Simulation summary

When orthorhombic intermetallic AuAl(001) surface in Pnma (12.5 Å film) is calculated with DFT (LDA), the density of states within about 0.2 eV of the Fermi level is 0.328 states/eV per atom. When hexagonal barium disilicide(11-20) surface in P6/mmm (4.1 Å film) is calculated with DFT-PBEsol, the density of states within about 0.2 eV of the Fermi level is 0.389 states/eV per atom.